Simulation summary

DFT (r2SCAN) gives Cu3Au-type Ni3Pt a computed VBM–CBM gap of 0.0 eV.
r2SCANh gives YGa12Al3P16 (I-43m) a computed VBM–CBM gap of 2.3 eV.
r2SCANh gives LiZn14Ge16AsO48 (R3) (non-spin-polarized) a computed VBM–CBM gap of 3.3 eV.
hybrid DFT (HSE06) gives Ag2ZnSnTe4 (I-4) a computed VBM–CBM gap of 0.9 eV.